Simulation summary

## detachment of acac from SiH$_3$ in SiH$_3$OC(CH$_3$)(CHC(CH$_3$)(O))* on Pt(111), with both fragments remaining adsorbed, acac: acetylacetonate
harmonic transition-state theory on RPBE//rev-vdW-DF2 results
remark: the path may rise further; it probably has a faster way to split; only an estimate, as no saddle converged; further bonds break past the saddle
log10 of the site-normalized backward rate constant in s⁻¹ at unit coverages, 300 °C: 9.0
log10 of the reaction probability per incident gas molecule at 300 °C: -11.4

## F dopant at the O site of amorphous In-Zn-O with cation ratio In:Zn = 2:1, at an O site originally bonded to In at 2.09 Å, In at 2.09 Å, In at 2.12 Å
HSE06 results
remark: a learned potential made the glass; not checked against measurements; one site in one model
Fermi level, counted upwards from the conduction band minimum, at which the ion takes two electrons and parts into a neutral O vacancy and a distant ion (charge +1): 0.97 eV

## reaction Ru(cymene)(tmm)* → Ru(cyclo[C(CH(CH3)2)CHCHC(CH2)CHCH])(tmm)* + H* on Ru(0001) precovered with 1.9 tmm per nm², 1.59 nm² cell, cymene: p-cymene, tmm: trimethylenemethane
harmonic transition-state theory on RPBE//rev-vdW-DF2 results
remark: the barrier may be too high, as the path starts above the reactants' lowest state; any barrier to entering the layer is left out; may be too fast, as any rise to the separated fragments isn't counted
log10 of the reactive sticking probability at 300 °C, assuming no blocking by the layer: -35.3

## (110)-oriented silicon with hydrogen surface termination outside the reaction site, loss peak (mostly the Si-H stretch of SiH bonded to three Si) in the infrared difference spectrum (after less before, reacting groups only, field normal to the surface, 20 cm-1 line width) of the step BCl3(g) → BCl2* + Cl* (at two bonded surface atoms (bare Si and bare Si)), 1.3 nm² cell
r2SCAN+rVV10 results
remark: the product may have lower forms
harmonic vibrational frequency: 2145 cm^-1

## Ti3SiC2 [P63/mmc], interstitial Mn
PBEsol on r2SCAN geometries results
remark: not checked against measurements
dissolution energy of Mn, referenced to bulk Mn: 1.34 eV

## Ar impurity at the Σ9 (221)[1-10] symmetric tilt grain boundary in body-centered cubic Mo, substituting on the most compressed Mo site, one solute atom per 0.89 nm²
r2SCAN results
remark: this method missed its lab check; the solute relaxes over 1 Å off that site
ΔE$_{seg}$ (bulk Mo substitutional reference, negative = exothermic segregation): -1.97 eV

## CH3CHOH adsorbed on Rh(111) precovered with 1.9 (MeCp) per nm², 1.57 nm² cell
r2SCAN+rVV10//rev-vdW-DF2 results
remark: the same calculation in rev-vdW-DF2 missed its lab check on clean surfaces; the slab's lower magnetic state isn't used; the clean surface's cell may differ in width
shift in adsorption energy vs. the clean surface (positive if weaker): 0.17 eV

## amorphous Ga-Zn-O with Ga:Zn = 1:1, O atom (bonded to 2 Ga and 1 Zn; 2.76 Å from the defect) at an O vacancy with one H 2.8 Å away (charge -1; as H on metal; the missing O was bonded to 2 Ga and 1 Zn; the metals nearest to the vacant site are Ga at 1.5 Å, Zn at 1.9 Å, Ga at 2.1 Å, Zn at 3.3 Å and Ga at 3.4 Å)
r2SCAN results
remark: such values missed their lab check; a learned potential made the glass; metals trap two of the electrons
C_Q(¹⁷O): 5.04 MHz
asymmetry parameter of the nuclear quadrupole interaction: 0.61

## amorphous Ga-Zn oxide (Ga:Zn = 2:1), O atom (bonded to 2 Ga and 1 Zn; 3.07 Å from the defect) at interstitial H (charge -1; as a hydroxyl; nearest metals Ga at 2.3 Å, Zn at 2.4 Å, Ga at 2.5 Å, Ga at 2.5 Å and Zn at 2.7 Å)
HSE06 on r2SCAN geometries results
remark: such values missed their lab check; a learned potential made the glass; metals trap two of the electrons; includes a lasting rearrangement of the glass
C_Q(¹⁷O): 5.70 MHz

## reconstructed amorphous Al$_2$O$_3$ with F, recoil ejection of O from the surface, kick along the outward normal to the O atom, which has 3 O-Al bonds to the surface and lies 1.41 Å below the highest atom, 1.11 nm² cell at 0 K
r2SCAN+rVV10 on r2SCAN geometries results
remark: not checked against measurements; a learned potential made the glass
unrelaxed removal energy of neutral O (all atoms fixed): 10.06 eV

## (101)-oriented alpha-cristobalite SiO$_2$ with 4.9 Q3 Si-OH surface sites per nm², band of the antisymmetric deformation of CH3 bonded to N (the higher in wavenumber of 2 such; one mode per cell) at the reacting site before the step O-Hf(NEtMe)(OH)2* + H2O → O-Hf(OH)3* + HNEtMe (earlier: Hf(NEtMe)4 binds at O-H and loses NEtMe as HNEtMe, then H2O replaces the grafted group's NEtMe with OH, releasing HNEtMe (twice)), 1.6 nm² cell
PBEsol results
remark: not checked against measurements; rough, from few k-points
infrared intensity per cell, sum of the two in-plane polarizations: 7.3 km/mol

## cubic In$_2$O$_3$, C$_{\mathrm{O}}$ center, charge +3, spin 1/2, about C1 symmetry
PBEsol on HSE06 geometries results
remark: this charge is never the stable one
summed spin population Σρ(C): 0.06 electrons
summed spin population Σρ(In): 0.43 electrons
summed spin population Σρ(O): 0.51 electrons